DFT results

DFT-r2SCAN predicts that NbAg8Ge7Si8P24 (Cm) has a mean atomic volume of 20.2 Å3/atom.
DFT-r2SCAN predicts that Bi2SnSe4 (R-3m) has a DOS effective mass of electrons mde of 0.18 m0, a hole DOS mass of 0.21 m0, an average effective mass of holes with the r²SCAN functional of 0.21 m0, a closest approach in energy of the next band to the lowest conduction band in the vicinity of the CBM of 0.82 eV, a lightest principal electron mass of 0.15 m0 and a largest principal value of the conduction-band effective mass tensor of 0.38 m0.